Simulation summary

| compound | space group | system | functional | lowest optical phonon at the zone centre (negative if imaginary) [cm⁻¹] |
|---|---|---|---|---|
| Ti2Si3C5 | P3m1 | same cell size and shape as W2Si3C5 | HSE06 | 46.63 |